Calculated properties

Task: estimate the PBEsol ΔSCF on r²SCAN+rVV10 geometries result for a surface Ti atom (bonded to 5 N, and to F of the adsorbate; level with the adsorbate-free surface's top heavy atom; Ti-N 2.03 to 2.24 Å, Ti-adsorbate F 2.03 Å; one of 2 alike) beside intact adsorbed WF6 on clean (100)-oriented TiN surface (surface coverage 0.86 nm⁻²) (remark: its lab check passed, but had no case like this; its calibration, in a metal, may not carry over).
Answer: core-level Ti 2p3/2 binding energy (from the Fermi level, calibrated to one measured line) 455.06 eV

Q: What does RPBE ΔSCF on r²SCAN+rVV10 geometries give for a surface Ti atom (bonded to 8 Si, and to In of the adsorbate; 0.1 Å below the adsorbate-free surface's top heavy atom) beside reacted InMe3 (split into C2H6In (on Si and Ti) and CH3 (on Si)) on bare TiSi<sub>2</sub> (001) substrate (C54 phase) (surface coverage 0.64 nm⁻²) (remark: its lab check passed, but had no case like this; the thin slab distorts; the surface is metastable, as it has a lower form; its calibration, in a metal, may not carry over; other products may be lower)?
A: The core-level Ti 2p3/2 binding energy (from the Fermi level, calibrated to one measured line) is 453.84 eV.

Task: estimate the PBEsol ΔSCF on r²SCAN+rVV10 geometries result for a surface Ti atom (bonded to 6 O; 1.5 Å below the adsorbate-free surface's top heavy atom) beside reacted MoF6 (split into F5MoO (with O from the slab, on Ti) and F (on Ti)) on hydroxylated anatase TiO<sub>2</sub>(001) surface (4.7 terminal OH/nm²) (surface coverage 0.78 nm⁻²) (remark: its lab check passed, but had no case like this; the real surface's full reconstruction is left out; its calibration, in a metal, may not carry over; other products may be lower; less sure for a transition metal in a compound).
Answer: core-level Ti 2p3/2 binding energy (from the vacuum level of the adsorbate-free surface, calibrated to one measured line) 463.11 eV